First-principles data

Calculations on an O atom (bonded to 1 In, 2 Ga and 1 Zn; 3.56 Å from the defect) at interstitial H (charge +1; as a hydroxyl; nearest metals Ga at 2.6 Å, Zn at 2.7 Å, In at 2.7 Å, In at 3.0 Å and In at 3.0 Å) in InGaZnO4 (amorphous, quench rate = 270 K/ps) with r²SCAN (remark: such values missed their lab check; a learned potential made the glass; includes a lasting rearrangement of the glass; the sign means little, as η is near 1) yield a quadrupole coupling C_Q of ¹⁷O of 2.03 MHz and a field-gradient asymmetry η of 0.92.